DFT results

Compound  Symmetry  System  Method  Result
orthorhombic ordered In0.5Ga0.5Se0.5Te0.5  Ima2  -0.75% equibiaxial strain in (001)  MACE-MPA-0 (machine-learned potential)  V/N 29 A^3/atom
orthorhombic Mn2GaSi  Pmn21  magnetic moments reversed on every other (100) plane  r²SCAN  magnetization M 0.0 μ_B/atom
In3NPAs  P3m1  +1.5% uniaxial strain along [0001], other dimensions held  GGA-PBE  average distance from each atom to its closest neighbor 2.407 Å; smallest first-neighbour distance of nitrogen 2.185 Å; longest N bond length in the first coordination shell 2.404 Å
IrPt2PdSi4  Pm  -1% biaxial strain in the (001) plane  r²SCAN  longest Pd bond length in the first coordination shell 2.938 Å; perpendicular strain ε_⊥ along the (001) normal 0.873 %
ordered GaSe0.5S0.5  -  atomically thin sheet, under an in-plane biaxial strain of +1%  RPBE  CBM effective mass 0.19 m_e
Zn4S3O  Cm  -  PBEsol+D3  orientationally averaged effective hole mass (harmonic average) 0.398 m_e
orthorhombic Sn2CTe6  C222  1 GPa  GGA-PBE  a 6.878 Å; cell length b 14.30 Å; unit cell dimension c 7.767 Å; density ρ 4.412 g cm⁻³; average distance from each atom to its closest neighbor 2.479 Å; smallest first-neighbour distance of tellurium 2.209 Å
trigonal MgCdZnO3  P3m1  -3% biaxial (0001) strain at constant perpendicular cell length  GGA-PBE  orientationally averaged effective hole mass (harmonic average) 1.012 m_e